| Formula | Space group | System | Theory | Result | experiment |
|---|---|---|---|---|---|
| In2S3 | P61 | - | r2SCAN+rVV10 | energy separation ΔE to the next valence band 0.00 eV | - |
| Ca2ZnSb | Amm2 | 121Sb Mössbauer spectrum | r2SCAN+rVV10 | isomer shift (IS) at the Sb site relative to InSb 1.38 mm/s; electric quadrupole interaction parameter eQV_zz for antimony 4.33 mm/s; EFG tensor eigenvalue V_zz for Sb -9.88 ×10²¹ V/m²; asymmetry parameter η of the Sb EFG tensor 0.13 | - |
| vanadium dioxyfluoride | P1, triclinic | - | DFT-r2SCAN | energy above hull (E_hull) 36 meV atom⁻¹; atomization energy per atom 5.41 eV per atom; D_calc 3.46 g/cc | - |
| Mg2PdBi2 | Ibam, orthorhombic | - | DFT-r2SCAN | rigidity modulus 15.6 GPa; E-modulus 42.4 GPa; ν 0.36; D_calc 7.88 g/cc; bulk modulus B 49.8 GPa; universal elastic anisotropy index 0.31 | - |
| SrSeO4 | I41/amd | - | r2SCAN shifted to the HSE06 gap | direct absorption onset at α = 1 μm⁻¹ 6.46 eV; calculated absorption onset relative to the band gap 0.60 eV; direct absorption onset at α = 10 μm⁻¹ 7.08 eV; α_dir(589 nm) 0.00 per μm; limiting efficiency of a 0.5-micrometre-thick solar cell based on the direct absorption spectrum 0.0 % | - |
| Ta2VRh9 | P4/mmm, tetragonal | - | DFT-r2SCAN | plasma energy ħω_p 5.07 eV; RMS Fermi velocity 5.36 ×10⁵ m/s; bulk resistivity × electron mean free path 10.9 ×10⁻¹⁶ Ω m²; ħω_p,min 4.67 eV; ω_p,max 5.26 eV; ρλ product along the best axis 10.1 ×10⁻¹⁶ Ω m² | - |
| Sr6Al2Bi | Immm, orthorhombic | - | DFT-r2SCAN | plasma energy ħω_p 1.31 eV; RMS Fermi velocity 2.36 ×10⁵ m/s; bulk resistivity × electron mean free path 74.9 ×10⁻¹⁶ Ω m²; ħω_p,min 1.09 eV; ω_p,max 1.58 eV; ρλ product along the best axis 56.5 ×10⁻¹⁶ Ω m² | - |
| SrNi2Cu4 | I4/mmm, tetragonal | - | DFT-r2SCAN | interband ε_2 at 3 eV 12; interband ε_2 at 5 eV 5.3 | - |
| Sc2W2C3 | C2/m, monoclinic | - | DFT-r2SCAN | ρλ product along the least favorable axis 35.7 ×10⁻¹⁶ Ω m² | - |
| SnGeSe3 | P21/c, monoclinic | - | r2SCAN+rVV10 | heat of formation -0.4 eV per atom | - |
| manganese hexafluorotitanate | R-3, rhombohedral | - | r2SCAN+U | energy above hull (E_hull) 0.0 meV atom⁻¹; D_calc 3.21 g/cc | MnTiF6 (VF3 type, R-3c): density = 3.09 g/cm³ (powder, X-ray density) |
| V5Mo | P-3m1 | - | DFT-r2SCAN | mean Bader atomic volume of vanadium 12.6 Å³; mean Bader atomic volume of molybdenum 19.6 Å³ | - |
| LaNiRh2B | P4/mmm, tetragonal | - | DFT-r2SCAN | density of states at the Fermi energy 0.13 per eV per atom | - |
| Pu(SO4)(TeO3) | P21/c | - | DFT-HSE06 | calculated direct band gap 3.11 eV | - |
| Sr11Cd6Sb12 | C2/m, monoclinic | - | r2SCAN+rVV10 | 44 component of the elastic stiffness tensor in Voigt notation 25.6 GPa; 55 component of the elastic stiffness tensor in Voigt notation 23.9 GPa; 66 component of the elastic stiffness tensor in Voigt notation 29.5 GPa; 15 component of the elastic stiffness tensor in Voigt notation 1.7 GPa; 25 component of the elastic stiffness tensor in Voigt notation 1.0 GPa; 35 component of the elastic stiffness tensor in Voigt notation -3.2 GPa | - |
| Ni3Sn2As2 | R-3m, rhombohedral | - | DFT-r2SCAN | density of states at the Fermi energy 0.63 per eV per atom | - |
| C14H6CoKN2O8 | I41/a, tetragonal | - | r2SCAN+rVV10 | atomic volume 10 Å^3/atom | - |
| CdIn2S4 | Fd-3m | - | DFT-r2SCAN | mean Bader atomic volume of cadmium 21.2 Å³; mean Bader atomic volume of indium 15.1 Å³; mean Bader atomic volume of sulfur 27.8 Å³ | - |
| MgIn4SnS8 | R3m, rhombohedral | - | DFT-r2SCAN | width of the energy range where the principal components of Re ε differ in sign 0.00 eV; interband ε_2 averaged over 800–2500 nm 0.94 | - |
| CsRuSe2 | C2/c | - | r2SCAN+rVV10 | hole effective mass along a direction 6° from [101] 1.2 m₀; hole effective mass along a direction 14° from [10−1] 1.6 m₀; b-axis hole effective mass 2.9 m₀ | - |
| C14H12Cl2N2 | P21/c, monoclinic | - | r2SCAN+rVV10 shifted to the HSE06 gap | n_∞ 1.94; electronic contribution to the dielectric constant 3.76; refractive index at 589 nm 2.09; Δn (long-wavelength limit) 0.442; Δn at 589 nm 0.625; Abbe value 5.7 | - |
| Sr3MgCu3 | Cmcm | - | DFT-r2SCAN | 11 component of the elastic stiffness tensor in Voigt notation 52.1 GPa; 12 component of the elastic stiffness tensor in Voigt notation 26.0 GPa; 13 component of the elastic stiffness tensor in Voigt notation 26.9 GPa; 22 component of the elastic stiffness tensor in Voigt notation 41.6 GPa; 23 component of the elastic stiffness tensor in Voigt notation 21.2 GPa; 33 component of the elastic stiffness tensor in Voigt notation 48.7 GPa | - |
| YPd2 | Cmcm, orthorhombic | - | DFT-r2SCAN | CIELAB lightness L* 74; redness (a*) -2; CIE b* 2; CIELAB chroma C* 3 | - |
| Ba2Pt3InSn4 | P-4m2, tetragonal | - | DFT-r2SCAN | CIELAB lightness L* 78; redness (a*) 2; CIE b* 11; CIELAB chroma C* 12 | - |